Calculated properties

compound & symmetry & expt. & theory & remark & net magnetization [Bohr magnetons per atom] \\
\hline
monoclinic SrWN3 & P21/c & - & r2SCAN & - & 0.00 \\
Ag3PS4 & I-42m & - & r2SCAN & - & 0.00 \\
orthorhombic NiFeO(PO4) & Pnma & - & r2SCAN & - & 0.00 \\
orthorhombic YFe4Si2 & Pnnm & - & r2SCAN & - & 1.31 \\
Al11O15N & P1 & - & r2SCAN+rVV10 & - & 0.00 \\
orthorhombic Ce2Ni5Ga5 & Pmmm & - & r2SCAN & the magnetic order is undecided & 0.00 \\
orthorhombic Hf2N & Pnnm & - & r2SCAN & - & 0.00 \\
monoclinic GaV3O9 & Cc & - & r2SCAN+U+rVV10 & - & 0.00 \\
tetragonal NdFe4B4 & P42/n & NdFe4B4 (phase not stated): saturation moment per atom = 0.189 μB (4.2 K, magnetisation in 1.8 T) & r2SCAN & 4f moments left out & 0.00 \\
triclinic Ni6O7 & P-1 & - & r2SCAN+U & - & 0.00 \\
rhombohedral LiC3O3N3H3Cl & R3m & - & r2SCAN & - & 0.00 \\
LaAuO2 & P63/mmc & - & r2SCAN & - & 0.00 \\
cubic V6IrSi & Pm-3 & - & r2SCAN & - & 0.00 \\
Bi4As2Se3 & P-3m1 & - & optB86b-vdW & - & 0.00 \\
LaCo2Ga & Pmma & - & PBEsol & the magnetic order is undecided & 0.35 \\
filled skutterudite LaFe4As12 & Im-3 & saturation moment per atom = 0.00353 μB (filled skutterudite) & r2SCAN & - & 0.06 \\
defect chalcopyrite ZnGa2Te4 & I-4 & - & r2SCAN+rVV10 & - & 0.00 \\
monoclinic Sc5O7 & C2/m & - & r2SCAN & - & 0.00 \\
monoclinic RbCaPO4 & P21/m & - & r2SCAN & - & 0.00 \\
tetragonal TiZn2Sn & P4/mmm & - & r2SCAN & - & 0.00 \\
cubic Sc4MgNi & F-43m & - & r2SCAN & the magnetic order is undecided & 0.24 \\
monoclinic La2RhCu & P21/m & - & r2SCAN & - & 0.00 \\
orthorhombic ZrTi2S & Cmc21 & - & r2SCAN & - & 0.00 \\
orthorhombic BaCu2Te2 & Pnma & - & HSE06+D3 & - & 0.00 \\